formula; case; functional; remark; log10 of the reaction probability per collision from the gas (300 °C, if the layer doesn't block it)
reaction Ru(Me-amd)2(CO)2* → Ru(Me-amd)2(CO)* + CO* on Ru(10-15) precovered with 5.9 NH per nm²; 1.69 nm² cell, Me-amd: N,N'-dimethylacetamidinate; harmonic transition-state theory on optB88-vdW//rev-vdW-DF2; "the same calculation in rev-vdW-DF2 missed its lab check on clean surfaces' barriers; the layer rearranges into a higher form than its reference, and a lower one may exist; the search may have missed a lower arrangement of the layer; any barrier to entering the layer is left out; may be too fast, as any rise to the separated fragments isn't counted"; 0.0
HCHO* dissociation to HCO* + H* on C₆H₆/Mo(110) with 1.7 C₆H₆ species/nm²; 1.75 nm² of surface per periodic cell; harmonic transition-state theory on rev-vdW-DF2; "this method missed its lab check on clean surfaces' barriers; any barrier to entering the layer is left out"; 0.0
Rh(acac)3* ⟶ Rh(CH₃C(O)CHC(CH₂)O)(acac)2* + H* over Rh(211) at a precoverage of 5.6 O nm⁻²; 1.78 nm² cell, acac: acetylacetonate; harmonic transition-state theory on rev-vdW-DF2; "this method missed its lab check on clean surfaces' barriers; any barrier to entering the layer is left out; may be too fast, as any rise to the separated fragments isn't counted"; -0.1
reaction Ir(cod)(Cp)* → Ir(Cp)* + cod* on Ir(211) precovered with 1.6 (Cp) per nm²; 1.82 nm² cell, cod: 1,5-cyclooctadiene; harmonic transition-state theory on r²SCAN+rVV10//rev-vdW-DF2; "the same calculation in rev-vdW-DF2 missed its lab check on clean surfaces' barriers; the barrier may be far too high, as the path may not begin at the reactant's lowest pose; the path may rise further; any barrier to entering the layer is left out; only an estimate, as no saddle converged; may be too fast, as any rise to the separated fragments isn't counted"; 0.0